Simulation summary

Cs3La3Si2Br4 [Cc]
functional: PBE+D3(BJ)
calculated minimum direct energy gap: 0.698 eV

LaY [P-6m2], +3.6% biaxial strain in the (0001) plane
functional: DFT-PBEsol
average Fermi velocity: 2.773 10⁵ m/s
average in-plane stress (σxx + σyy)/2 (tensile > 0): 2.059 GPa

Ni3GeS4O [P-6m2]
functional: DFT-PBEsol
remark: doubtful: it includes the strain energy of another functional's geometry
ΔHf: -0.29 eV atom⁻¹

Hf2Zr2Si3Ge [Pm]
functional: DFT-PBE
DOS within ~0.2 eV of EF: 0.263 states/eV per atom